Computed values

When an In atom (with a share of the trapped electrons; neighbours O at 2.17, 2.18, 2.21 and 2.52 Å; nearest metal Zn at 2.73 Å; 3.26 Å from the defect) at interstitial H (charge -1; as a hydroxyl; nearest metals Zn at 2.3 Å, In at 2.6 Å, In at 2.8 Å, Zn at 2.9 Å and In at 2.9 Å) in amorphous multicomponent oxide with In, Ga and Zn cations in a mole ratio of 5:1:6 is calculated with LAK ΔSCF on r²SCAN geometries (remark: not checked against measurements; a learned potential made the glass; it may ionize in a larger cell; metals trap two of the electrons, and in HSE06 such forms are almost never as stable as charge +1; without the cell's charged background, about 0.2 eV higher per unit of positive charge), the In 3d chemical shift in binding energy, referenced to the average of all In sites in the defect-free film is -0.64 eV.
When the metal atom (of those within 4 Å) whose 1s level changes most at an O vacancy (charge +2) in amorphous multicomponent oxide with In, Ga and Zn cations in a mole ratio of 2:1:1 is calculated with r²SCAN ΔSCF (remark: not checked against measurements; a learned potential made the glass; without the cell's charged background, about 0.2 eV higher per unit of positive charge; some sites include a lasting rearrangement of the glass), the mean In 3d core-level binding-energy shift over the 6 sites bonded to 4 O (relative to the In mean in the defect-free film) is 0.58 eV and the mean In 3d core-level binding-energy shift over the 5 sites bonded to 5 O (relative to the In mean in the defect-free film) is 0.45 eV.
We ran HSE06 ΔSCF on r²SCAN geometries on an In atom (neighbours O at 2.06, 2.12, 2.16 and 2.18 Å; H at 1.87 Å; nearest metal Zn at 3.08 Å; 1.87 Å from the defect) at an O vacancy holding one H (charge +1; as H on metal; the missing O was bonded to 3 In; nearest metals In at 2.1 Å, In at 2.2 Å, In at 2.6 Å, Zn at 3.3 Å and Zn at 3.5 Å) in amorphous multicomponent oxide with In, Ga and Zn cations in a mole ratio of 3:1:2 (remark: not checked against measurements; a learned potential made the glass; without the cell's charged background, about 0.2 eV higher per unit of positive charge) and found that its In 3d chemical shift in binding energy, referenced to the average of all In sites in the defect-free film is -0.07 eV.
We ran r²SCAN ΔSCF on an In atom (with a share of the trapped electrons; neighbours O at 2.14, 2.19, 2.26 and 2.43 Å; nearest metal Ga at 2.67 Å; 2.54 Å from the defect) at interstitial H (charge -1; as a hydroxyl; nearest metals Ga at 2.4 Å, In at 2.5 Å, Zn at 2.6 Å, In at 2.6 Å and Ga at 3.5 Å) in amorphous InGaZnO4 (cooled at 3 K/ps) (remark: not checked against measurements; a learned potential made the glass; metals trap two of the electrons, and in HSE06 such forms are almost never as stable as charge +1; includes a lasting rearrangement of the glass; without the cell's charged background, about 0.2 eV higher per unit of positive charge) and found that its In 3d chemical shift in binding energy, referenced to the average of all In sites in the defect-free film is -0.09 eV.